monoclinic hafnium dioxide, tungsten interstitial defect, charge +2, atom: Hf with 7 O at 2.04 to 2.31 Å and 1 W at 2.55 Å, 2.5 Å from the defect
functional: r²SCAN ΔSCF
remark: such values missed their lab check, which had only other elements; the frozen core may make Hf's shifts 10 to 20% too large; less sure, as charge may have moved towards the hole
Hf 4f core-level binding energy shift from the defect-free crystal: -0.71 eV
core-hole screening component of the hafnium 4f XPS chemical shift vs. the defect-free crystal: -0.43 eV